Calculated properties

Task: estimate the HSE12s result for SrMoIr (P4/nmm).
Answer: average volume per atom 24.0 A^3/atom

Task: estimate the r²SCAN result for YTeF (P63mc).
Answer: average volume per atom 24.2 A^3/atom

Q: What does optB88-vdW give for Al3 Rh1 Sn2 Y3 (P-62m)?
A: The average volume per atom is 21.9 A^3/atom.

Task: estimate the r²SCAN result for Cd3 Sn1 Zn2 (P4/mmm).
Answer: average volume per atom 20.4 A^3/atom